First-principles data

Crystal	Space group	System	Theory	Remark	Result
polar orthorhombic HfO₂	Pca2₁	Y_Hf–V_O, charge 0, spin 1/2, on the O site with 3 Hf at a mean 2.10 Å, about C1 symmetry, nucleus: Y with 7 O at 2.21 to 3.01 Å, part of the defect, 3.79 Å from the atom with the most spin	PBEsol on HSE06 geometries	the electron may be partly the host's own	N↑ − N↓ in the atom's Voronoi cell 0.197 electrons
4H-SiC	-	B_C–S_C, 4H polytype, charge 0, spin 1/2, on the hexagonal site of C and the quasi-cubic site of C, about C1 symmetry, nucleus: Si with 3 C at 1.84 Å and 1 S at 2.28 Å, with the most spin	HSE06	probably depends on the cell's size	N↑ − N↓ in the atom's Voronoi cell 0.220 electrons; site-projected net spin of s character (PAW sphere) 0.007 electrons; p contribution to the site's PAW-sphere spin magnetisation 0.079 electrons; d-orbital spin population in the atom's PAW sphere 0.017 electrons
ordered Hf₀.₅Zr₀.₅O₂	Pc	C_O–W_Hf, polar orthorhombic phase, Hf and Zr in alternate (001) planes, charge -1, spin 1/2, on the O site with 1 Hf and 2 Zr at a mean 2.11 Å, about C1 symmetry, nucleus: W with 1 C at 1.79 Å and 5 O at 2.02 to 2.35 Å, part of the defect and with the most spin	DD-PBE0 on HSE06 geometries	-	N↑ − N↓ in the atom's Voronoi cell 0.811 electrons
c-Si	-	Pt_Si–Liᵢ, charge 0, spin 1/2, about C1 symmetry, nucleus: Si with 1 Pt at 2.34 Å, 3 Si at 2.37 to 2.38 Å and 1 Li at 2.66 Å, 2.34 Å from the atom with the most spin	HSE06	the ground state is unsure	N↑ − N↓ in the atom's Voronoi cell 0.006 electrons; site-projected net spin of s character (PAW sphere) -0.003 electrons; p contribution to the site's PAW-sphere spin magnetisation -0.007 electrons; d-orbital spin population in the atom's PAW sphere 0.005 electrons